Simulation summary

Task: estimate the r²SCAN result for AlHf3N4 (Pm-3m).
Answer: atomic volume 11.2 A^3/atom

Q: What does r²SCAN give for Sr2SiS4 (P21)?
A: The magnetization M is 0.00 Bohr magnetons per atom.

Q: What does r²SCAN give for TcIr3 (P63/mmc)?
A: The magnetization M is 0.00 Bohr magnetons per atom.

Task: estimate the derived from AMSET without the carriers' screening of phonons (r²SCAN's bands fitted to HSE06's, with spin-orbit coupling), and from the phonons' Boltzmann equation (r²SCAN+rVV10) result for ordered Mg0.5Zn0.5Te (P-4m2).
Answer: dimensionless figure of merit at 900 K, optimized over hole concentration, with the phonon thermal conductivity scaled from 300 K 0.343

Q: What does GGA-PBEsol give for WMn2B4 (Immm)?
A: The magnetization M is 0.48 Bohr magnetons per atom.

Task: estimate the r²SCAN+rVV10 result for 24R-silicon carbide.
Answer: shear modulus of elasticity 203 GPa and Young's modulus E 470 GPa
In experiments on SiC (4-layer polytype, P63mc), the Young's modulus is 405 GPa (ceramic, mixed 4H/6H, powder with 3.36 wt% O, 3.15 g/cm3). In experiments on SiC (phase not stated), the shear modulus is 183 GPa (ceramic, pressureless sintered, density 3163 kg/m3).

Q: What does r²SCAN give for the (40-1) SrSnI4 surface (C2/m)?
A: The surface energy γ is 0.10 J m-2.

Q: What does r²SCAN give for Cu3SiS4 (Pmn21)?
A: The density is 4.14 g/cm^3, the formation energy ΔEcp relative to the most competing phases is -13 meV atom⁻¹, the cohesive energy per atom is 4.05 eV/atom and the N(EF) is 0.63 per eV per atom.